| Formula | Space group | Method | Remark | Energy of mixing from ZrMo2O8 and ZrW2O8 in the C2/c structure [meV/atom] |
|---|---|---|---|---|
| Zr<sub>2</sub>Mo<sub>3</sub>WO<sub>16</sub> | #1 | HSE06 | doubtful: it includes the strain energy of another functional's geometry | 0.220 |